Simulation summary

With RPBE, we obtain for the (100) surface of delta-ZnCl$_2$ (slab thickness = 9.6 Å) an ionisation energy of 6.8 eV.